Within HSE03, Pt(Ag) in cubic intermetallic AgCu4Bi [F-43m] (1/4 substitution) (remark: doubtful) is found to have an electronic DOS in a window of about ±0.4 eV centered on the Fermi energy of 0.227 states/eV per atom.
Within MS1, D019 Ir3W is found to have an electronic DOS in a window of about ±0.4 eV centered on the Fermi energy of 0.531 states/eV per atom.
W(Sc) in tetragonal scandium zirconium nitride (ScZrN2) [P4/mmm] (25% W-doped) was studied in GGA-PBEsol, where its electronic DOS in a window of about ±0.4 eV centered on the Fermi energy equals 0.305 states/eV per atom.
WRh2 [Pnma] was studied in SOGGA, where its electronic DOS in a window of about ±0.4 eV centered on the Fermi energy equals 0.572 states/eV per atom.
Within r²SCAN, V(Ta)^{0} (site 2 of 7) in trigonal tantalum niobium nitride (Ta7NbN4) [P3m1] (48-site supercell) is found to have an electronic DOS in a window of about ±0.4 eV centered on the Fermi energy of 0.417 states/eV per atom.
A neutral Se vacancy (site 3 of 3) in WSn3S4Se4 [Cm] (24-atom cell) was studied in r²SCAN, where its electronic DOS in a window of about ±0.4 eV centered on the Fermi energy equals 0.360 states/eV per atom.
Within TASK, orthorhombic Ti4GeN2 [Cmcm] is found to have an electronic DOS in a window of about ±0.4 eV centered on the Fermi energy of 0.446 states/eV per atom.
Within HSE, V(Co)^{0} (next to 2 Co, 4 Fe, 4 Mn and 2 Ni) in monoclinic intermetallic Mn2Fe3Co2Ni3 [Pm] (30-site supercell) is found to have an electronic DOS in a window of about ±0.4 eV centered on the Fermi energy of 0.345 states/eV per atom, a spin polarisation near the Fermi level of -39.82 %, a net magnetic moment of the simulation cell (spin only) of 63.83 Bohr magnetons and a highest spin magnetic moment among all atomic sites of 3.776 Bohr magnetons.
Within DFT-LDA, Zn(Cu) in L12 Cu3Au [Pm-3m] (1/24 substitution) is found to have an electronic DOS in a window of about ±0.4 eV centered on the Fermi energy of 0.295 states/eV per atom.
V(Mg)^{0} in rhombohedral intermetallic Sr3MgAl8 [R3m] (48-site supercell) was studied in r²SCAN, where its electronic DOS in a window of about ±0.4 eV centered on the Fermi energy equals 0.488 states/eV per atom.
Within r²SCAN, Mo(Al)^{0} (site 3 of 5) in triclinic intermetallic MoRuCoAl9 [P1] (36-site supercell) is found to have an electronic DOS in a window of about ±0.4 eV centered on the Fermi energy of 0.307 states/eV per atom, a spin polarisation near the Fermi level of -16.85 %, a net magnetic moment of the simulation cell (spin only) of 3.678 Bohr magnetons and a highest spin magnetic moment among all atomic sites of 1.320 Bohr magnetons.
Within HSE, a neutral Si vacancy (site 4 of 5) in MoSi5C6 [P3m1] (48-atom cell) is found to have an electronic DOS in a window of about ±0.4 eV centered on the Fermi energy of 0.147 states/eV per atom.